Simulation summary

a-InGaZnO4 (cooling rate 270 K/ps), O atom (of a hydroxyl; neighbours Ga at 1.87 Å (which has 4 O), In at 2.26 Å (6 O); H at 0.983 Å; 0.98 Å from the defect) at interstitial H (charge +1; as a hydroxyl; nearest metals Ga at 2.4 Å, Ga at 2.6 Å, In at 2.7 Å, In at 2.8 Å and Ga at 2.9 Å), 1 eV line broadening, absolute energy scale set by the measured peak of ZnO / r2SCAN with a full core hole (remark: such values missed their lab check; a learned potential made the glass) / onset energy of the oxygen K-edge NEXAFS spectrum at the 0.25 Mb level 533.68 eV / centre of gravity of the oxygen K-edge X-ray absorption spectrum over 528–548 eV 539.45 eV / O K-edge XANES peak energy (peak 1 of 2) 535.1 eV / energy of the 2nd of 2 maxima in the oxygen K-edge X-ray absorption spectrum 538.0 eV